{"compound": "ZnAs2", "space_group": "P21/c", "system": "Au substituting for Zn (site 1 of 2), 1 in 16", "method": "N12", "calculated gap between filled and empty levels [eV]": 0.000}
{"compound": "Sr3Co2RhIr3Ge6", "space_group": "F222", "method": "MS-PBEl", "density of states within about 0.4 eV of the Fermi level [states/eV per atom]": 0.333}